Crystal & Symmetry & Case & Functional & Remark & Substitution energy [eV] \\
\hline
C$_{3}$HfTi$_{5}$ & C2/m, #12 & Mo on the Hf site (MoHf), 1 out of 4 & PBEsol & - & 0.03 \\
AlIr$_{5}$ & Cmmm, #65 & Fe on the Ir site (FeIr) (site 1 of 3), 1 out of 30 & LDA & doubtful: it includes the strain energy of another functional's geometry & 0.38 \\